DFT results

| Formula | Symmetry | System | Functional | Remark | Result |
|---|---|---|---|---|---|
| cubic Y2O3 | Ia-3 | Ge on Y's site next to Si on Y's site, charge 0, on the Y site with 6 O at 2.25 to 2.33 Å and the Y site with 6 O at 2.28 Å, atom: Ge with 3 O at 1.89 to 2.04 Å, part of the defect | PBEsol ΔSCF on r²SCAN geometries | such values missed their lab check | core-level Ge 2p binding-energy shift (relative to Ge on Y's site at charge +1) -1.62 eV |
| 4H-SiC | P6_3mc, No. 186 | Ge–F complex (Ge_Si–F_i), 4H polytype, charge -1, on the Si site with 4 C at 1.88 to 1.89 Å, atom: Ge with 4 C at 1.96 to 1.98 Å, part of the defect | r²SCAN ΔSCF | such values missed their lab check | core-level Ge 2p binding-energy shift (relative to Ge on Si's site at charge 0) -0.43 eV; initial-state part of the Ge 2p shift (relative to Ge on Si's site at charge 0) -0.43 eV; final-state (screening) part of the Ge 2p shift (relative to Ge on Si's site at charge 0) 0.00 eV |
| SiO2 on Si0.75Ge0.25(001) pseudomorphic to Si | - | Ge atom (bonded to 4 Si at 2.39 to 2.53 Å; 2.3 Å from the defect's centre; 0.5 Å into the Si0.75Ge0.25 from the interface) at a Ge vacancy (charge 0; 2.1 Å into the Si0.75Ge0.25 from the interface) in a stack | PBEsol ΔSCF on HSE06 geometries | atoms' shifts narrowly missed their lab check; one small model of the interface; the alloy is an ordered stand-in | core-level Ge 2p binding-energy shift (relative to the mean line inside the Si0.75Ge0.25 without the defect) -0.09 eV; initial-state part of the Ge 2p shift (relative to the mean line inside the Si0.75Ge0.25 without the defect) -0.20 eV; final-state (screening) part of the Ge 2p shift (relative to the mean line inside the Si0.75Ge0.25 without the defect) 0.11 eV |
| A-La2O3 | - | Ge–Ge complex (Ge_La–Ge_La), charge -2, on the O site with 4 La at 2.37 to 2.45 Å, atom: Ge with 3 O at 1.93 to 1.95 Å, part of the defect | r²SCAN ΔSCF | such values missed their lab check | core-level Ge 2p binding-energy shift (relative to Ge on La's site at charge +1) -1.35 eV; initial-state part of the Ge 2p shift (relative to Ge on La's site at charge +1) -1.16 eV; final-state (screening) part of the Ge 2p shift (relative to Ge on La's site at charge +1) -0.19 eV |